Simulation summary

[WC] In3Ga3N4As2 [P3m1] (remark: doubtful: it includes the strain energy of another functional's geometry): heat of formation = -0.1 eV per atom
[revPBE] Ge3Hf3N8 [R-3m] (remark: doubtful: it includes the strain energy of another functional's geometry): heat of formation = -0.6 eV per atom
[PET-MAD-S 1.6 (machine-learned potential)] NbPtSe4 [C2/m] (remark: doubtful: it includes the strain energy of another functional's geometry): heat of formation = -0.6 eV per atom
[PBE] Mn3BN3 [P4/mmm] (remark: doubtful: it includes the strain energy of another functional's geometry): heat of formation = -0.1 eV per atom
[r2SCAN+rVV10] BaSr2Zr3O9 [P4/mmm] (remark: doubtful: it includes the strain energy of another functional's geometry): heat of formation = -3.7 eV per atom
[PET-OMat-S (machine-learned potential)] TaW2SnSe8 [Pmm2] (remark: doubtful: it includes the strain energy of another functional's geometry): heat of formation = -0.4 eV per atom
[PBE] MgCuGe2O4 [Pm]: heat of formation = -1.3 eV per atom
[PBE] MgCd2SSe2 [Imm2]: heat of formation = -0.9 eV per atom
[PBEsol] CrAl2B2 [Imm2]: heat of formation = 0.1 eV per atom
[PBE] Mg2GeZnO4 [Amm2]: heat of formation = -1.8 eV per atom
[PBE+D3(BJ)] Ga4N2PAs [Imm2]: heat of formation = 0.5 eV per atom
[PBEsol] Pd3Sn [Pmmn]: heat of formation = -0.5 eV per atom